First-principles data

Formula, Case, Method, Remark, "Minimum single-hop proton migration barrier to another O, q = +1 [eV]"
hydrogen interstitial (H_i) in a-In-Sn-Zn-O with In:Sn:Zn = 3:1:2, mean over sites, HSE06 hybrid DFT, a learned potential made the glass; not checked against measurements, 0.61